Computed values

Mo₃Mn₈Ir in P3m1
functional: DFT-r2SCAN
crystallographic density Dx: 9.65 g/cm3

Ba(BF₄)₃ in P6₃/m
functional: DFT-r2SCAN
crystallographic density Dx: 2.69 g/cm3

Sr₂PdAu₃Sb₄ in P4̄m2
functional: r2SCAN+rVV10
crystallographic density Dx: 9.08 g/cm3

Ag₄SnSb in P4/mmm
functional: DFT-r2SCAN
remark: elastically unstable
crystallographic density Dx: 9.13 g/cm3

RbGd(SO₄)₂·H₂O in P2₁/c
functional: DFT-r2SCAN
crystallographic density Dx: 3.84 g/cm3

germanium monosulfide in Cmcm
functional: r2SCAN+rVV10
crystallographic density Dx: 4.33 g/cm3
expt.: GeS (amorphous): density = 3.31 g/cm³ (freshly precipitated powder)

Nowotny chimney-ladder Tc₄Si₇
functional: DFT-r2SCAN
crystallographic density Dx: 6.58 g/cm3
expt.: TcSi1.750 (alloy, P-4c2): density = 6.605 g/cm³ (X-ray)

RhPd₂In₃ in P4/mmm
functional: DFT-r2SCAN
remark: elastically unstable
crystallographic density Dx: 10.7 g/cm3

low-temperature monoclinic barium bismuthate in P2₁/c
functional: DFT-r2SCAN
crystallographic density Dx: 7.90 g/cm3
expt.: BaBiO3 (orthorhombic): density = 7.88 g/cm³

barium tritelluride in Pmma
functional: r2SCAN+rVV10
crystallographic density Dx: 5.89 g/cm3

ScNbSn in P4/nmm
functional: DFT-r2SCAN
remark: elastically unstable
crystallographic density Dx: 6.55 g/cm3

SrAuGa₂Sn in Imm2
functional: DFT-r2SCAN
crystallographic density Dx: 7.78 g/cm3